First-principles data

formula & space group & case & theory & remark & surface energy per unit area [J m⁻²] \\
\hline
orthorhombic SrSnS2 & Pmn21, No. 31 & (110) surface plane, t_film = 11.7 Å & MS-B86bl & doubtful: it includes the strain energy of another functional's geometry & 0.57 \\
tetragonal Hf2TiCrN4 & I-4m2, No. 119 & (100) surface plane, t_film = 8.8 Å & PBEsol & - & 1.36 \\
orthorhombic RuIrO4 & Cmmm, No. 65 & (010) surface plane, t_film = 6.3 Å & LDA (VWN) & doubtful: it includes the strain energy of another functional's geometry & 1.70 \\
monoclinic K2TeBr4I2 & C2/m, No. 12 & (001) surface plane, t_film = 19.3 Å & HSE06 & - & 0.04 \\
monoclinic Sr3Cu2Sn4 & C2/m, No. 12 & (110) surface plane, t_film = 8.5 Å & r2SCAN & - & 0.78 \\
monoclinic GeSiC & Cm, No. 8 & (010) surface plane, t_film = 8.3 Å & PBEsol & - & 1.22 \\
TiSiO4 & P-421m & (100) surface, 6.6 Å film & r2SCAN+D3(BJ)-ATM & - & 1.13 \\
tetragonal Ti4VGe3 & I4/mcm, No. 140 & (101) surface plane, t_film = 4.4 Å & PBEsol & - & 2.05 \\
AgCu & Cmmm & (001) surface, 6.9 Å film & LDA & doubtful: it includes the strain energy of another functional's geometry & 1.86 \\
hexagonal Ba3CrN3 & P63/m, No. 176 & (0001) surface plane, t_film = 13.5 Å & PBEsol & - & 0.58 \\
tetragonal RhCu2Al3 & P4/mmm, No. 123 & (101) surface plane, t_film = 11.4 Å & rev-vdW-DF2 & doubtful: it includes the strain energy of another functional's geometry & 1.68 \\
NbV6Mo2 & C2/m & (001) surface, 8.7 Å film & rev-vdW-DF2 & doubtful: it includes the strain energy of another functional's geometry & 2.99 \\